When NbO2 (I41/a) is measured, the formation enthalpy is -796.2 kJ/mol (298 K). When niobium(IV) oxide (NbO2) in #62 is calculated with DFT (r2SCAN), the formation energy is -2.63 eV per atom.
We ran r²SCAN+U on Cu2Ta3NbO11 in #9 and found that its formation energy is -2.67 eV per atom.
We ran r²SCAN+rVV10 on Ag2MgGeTe4 in #7 and found that its formation energy is -0.29 eV per atom.
When Nb2OF4 in #229 is calculated with DFT (r2SCAN), the formation energy is -2.77 eV per atom.